DFT results

freestanding HfO$_2$ membrane with (011) faces and 8 cation layers, derived from the polar oIII polymorph (Pca2_1), spontaneous polarization along c, positive termination gains 2 F⁻ and negative termination has 2 O swapped for F, both per 37 Å²; one-shot HSE06 on r2SCAN+rVV10 orbitals and geometries (remark: not checked against measurements; includes the effect of the field from its faces' net charge; it may have no barrier to the lower form; only metastable); excess energy per surface area (mean of both faces, relative to the crystal and free HF and H2O at 0 K): 0.760 J/m²; energy relative to the bulk monoclinic (P21/c) phase and free HF and H2O at 0 K: 292.1 meV per cation
t-ZrO$_2$ (101) slab in vacuum (P42/nmc, 2 cation layers), indexed to lattice parameters 3.6, 3.6 and 5.2 Å, clean slab with relaxed in-plane lattice vectors, areas of the bulk-truncated slab; r2SCAN+rVV10 (remark: not checked against measurements; the film left that phase as it relaxed, and what it became depends on the search); excess energy per surface area (mean of both faces, relative to the crystal): 1.048 J/m²; energy relative to the bulk monoclinic (P21/c) phase: 804.3 meV per cation; magnitude of the difference between its faces' vacuum levels: 0.00 eV
a free-standing (110) film of 5 cation layers cut from tetragonal (P42/nmc) Hf0.5Zr0.5O2, indexed on a 3.6 × 3.6 × 5.2 Å cell, Hf and Zr in alternate planes, bare; one-shot HSE06 on r2SCAN+rVV10 orbitals and geometries (remark: not checked against measurements; the film left that phase as it relaxed, and what it became depends on the search); excess energy per surface area (mean of both faces, relative to the crystal): 1.142 J/m²; energy relative to the bulk monoclinic (P21/c) phase: 499.9 meV per cation